[LDA] low cristobalite (SiO2), (001) slab, thickness t = 15.5 Å: electron affinity = 4.41 eV; vs experiment: SiO2 (amorphous): electron affinity 0.9 eV (300 K, approximate)